Calculated properties

* Pb$_2$SSnTe$_2$ (11-20) surface (P-3m1, #164), thickness t = 8.8 Å: HSE06 hybrid DFT computed direct band gap 1.383 eV
* Cd$_2$HgMgTe$_4$ (11-20) surface (P3m1, #156), thickness t = 6.9 Å: HSE06 hybrid DFT computed direct band gap 2.429 eV
* Rb$_2$Te$_5$ (110) surface (C2/m, #12), thickness t = 20.2 Å: sX-LDA computed direct band gap 1.150 eV
* BInN$_2$ (I-42d, #122): HSE06 hybrid DFT computed direct band gap 3.145 eV